Calculated properties

Calculations on Ge$_\text{Sb}$ in Cs$_{2}$K$_{2}$ZnSb$_{2}$ (R-3m) (1 of 8 replaced) with DFT (LDA) (remark: doubtful: it includes the strain energy of another functional's geometry) yield a substitution energy of 1.86 eV.
With hybrid DFT (HSE06), we obtain for Si$_\text{Al}$ in ZrCu$_{4}$Al (F-43m) (1 of 4 replaced) a substitution energy of 1.09 eV.
Calculations on Ge$_\text{Si}$ in La$_{3}$FeAl$_{3}$Si$_{2}$ (P31m) (1 of 6 replaced) with DFT-PBEsol yield a substitution energy of -0.28 eV.
Calculations on Se$_\text{Te}$ (site 1 of 2) in InSbTe$_{2}$ (R3m) (1 of 14 replaced) with PET-OMAD-S (machine-learned potential) yield a substitution energy of -0.24 eV.
With optB88-vdW, we obtain for Bi$_\text{Se}$ (site 3 of 6) in NbWMoSe$_{6}$ (Cm) (1 of 18 replaced) (remark: doubtful: it includes the strain energy of another functional's geometry) a substitution energy of 2.06 eV.
Calculations on W$_\text{Ta}$ in TiTa$_{2}$B$_{4}$ (Immm) (1 of 10 replaced) with r2SCAN+SOC (remark: doubtful: it includes the strain energy of another functional's geometry) yield a substitution energy of 0.92 eV.
With hybrid DFT (HSE06), we obtain for Pt$_\text{Ru}$ (5-fold site) in LaRu$_{2}$Sb$_{2}$ (Cmme) (1 of 12 replaced) a substitution energy of -1.36 eV.
With DFT-PBEsol, we obtain for Bi substituting for Ge in Mg2GeO4 (Fd-3m) (1 in 8) a substitution energy of 3.24 eV.
Calculations on Ti substituting for Nb in Nb3In (Pm-3n) (1 in 24) with hybrid DFT (HSE06) (remark: doubtful: the cells may differ in a second way, such as a distortion that only some of them made, so their differences needn't come from the stated change) yield a substitution energy of -0.43 eV.
Calculations on Ge$_\text{P}$ (site 4 of 5) in B$_{6}$P$_{5}$Sb (Cm) (1 of 10 replaced) with DFT (LDA) (remark: doubtful: it includes the strain energy of another functional's geometry) yield a substitution energy of 1.81 eV.
Calculations on Hg$_\text{Zn}$ in BaZnP$_{2}$O$_{7}$ (P-1) (1 of 4 replaced) with r2SCAN+D3(BJ)-ATM (remark: doubtful: it includes the strain energy of another functional's geometry) yield a substitution energy of 2.91 eV.
With mBEEF, we obtain for Sr$_\text{Zr}$ (8-fold site) in Zr$_{3}$GeO$_{8}$ (I-42m) (1 of 6 replaced) (remark: doubtful: it includes the strain energy of another functional's geometry) a substitution energy of 7.09 eV.
Calculations on N$_\text{O}$ (3-fold site) in SrCu$_{2}$O$_{3}$ (Cmmm) (1 of 18 replaced) with AM05 (remark: doubtful: it includes the strain energy of another functional's geometry) yield a substitution energy of 3.32 eV.
With PET-OMat-S (machine-learned potential), we obtain for La substituting for Mg in Mg2CdZn2O5 (I-4m2) (1 in 10) a substitution energy of -1.25 eV.
Calculations on Pb substituting for Mg in MgPt5P (P4/mmm) (1 in 4) with SCAN (remark: doubtful: it includes the strain energy of another functional's geometry) yield a substitution energy of 3.05 eV.
With DFT-PBEsol, we obtain for W$_\text{Mg}$ in karrooite (MgTi$_{2}$O$_{5}$) (Cmcm) (1 of 6 replaced) a substitution energy of 4.85 eV.
Calculations on Si substituting for O in 2H-BaNiO3 (P63/mmc) (1 in 18) with DFT (r2SCAN) (remark: doubtful) yield a substitution energy of 1.20 eV.
Calculations on Ti$_\text{Ta}$ in Ta$_{2}$W$_{3}$Mo$_{2}$ (C2/m) (1 of 8 replaced) with DFT (LDA) (remark: doubtful: it includes the strain energy of another functional's geometry) yield a substitution energy of 0.08 eV.
Calculations on Bi$_\text{Hf}$ in HfPtSi (Pnma) (1 of 8 replaced) with DFT-PBEsol yield a substitution energy of 4.45 eV.
Calculations on Zn$_\text{Ga}$ (site 1 of 2) in Ga$_{3}$AlN$_{2}$P$_{2}$ (Amm2) (1 of 18 replaced) with r2SCAN+SOC yield a substitution energy of 0.79 eV.
With hybrid DFT (HSE06), we obtain for Sn$_\text{Te}$ (4-fold site) in Ga$_{2}$Te$_{5}$ (I4/m) (1 of 20 replaced) a substitution energy of -0.26 eV.
With DFT (r2SCAN), we obtain for Cr$_\text{W}$ in MnWN$_{2}$ (P6$_{3}$/mmc) (1 of 8 replaced) (remark: doubtful: it includes the strain energy of another functional's geometry) a substitution energy of 0.14 eV.
Calculations on Pb substituting for Ti in MgTi2O4 (I41/amd) (1 in 8) with hybrid DFT (HSE06) yield a substitution energy of 5.72 eV.
With r2SCAN+D3(BJ), we obtain for Cl$_\text{S}$ in AgCd$_{2}$TlS$_{4}$ (I-42m) (1 of 16 replaced) a substitution energy of -0.16 eV.
Calculations on Co$_\text{Al}$ (next to 9 Al and 3 Mo) in MoAl$_{5}$ (C2/c) (1 of 30 replaced) with DFT (r2SCAN) yield a substitution energy of 0.23 eV.
Calculations on S$_\text{Se}$ in Sc$_{4}$As$_{3}$Se (Cmmm) (1 of 4 replaced) with hybrid DFT (HSE06) yield a substitution energy of -0.35 eV.
Calculations on Cr$_\text{Y}$ in Y$_{2}$C$_{3}$N$_{6}$ (P-1) (1 of 6 replaced) with DFT-PBEsol yield a substitution energy of 5.72 eV.
With DFT (r2SCAN), we obtain for Ga$_\text{Sn}$ (site 2 of 3) in Ca$_{2}$AgZn$_{3}$Sn$_{4}$ (C222) (1 of 12 replaced) a substitution energy of -0.26 eV.
Calculations on O$_\text{F}$ in a sheet of AcFBrI (1 of 9 replaced) with DFT-PBEsol yield a substitution energy of 2.84 eV.
With DFT-PBEsol, we obtain for Al$_\text{Y}$ (site 2 of 2) in Gd$_{3}$YO$_{6}$ (R-3) (1 of 4 replaced) a substitution energy of 2.38 eV.
With DFT (r2SCAN), we obtain for Ta$_\text{V}$ in VWSn (I4/mmm) (1 of 10 replaced) a substitution energy of 0.34 eV.
Calculations on Bi substituting for Mg in NiAs-type MgTe (P63/mmc) (1 in 24) with PET-MAD-S 1.6 (machine-learned potential) yield a substitution energy of 2.24 eV.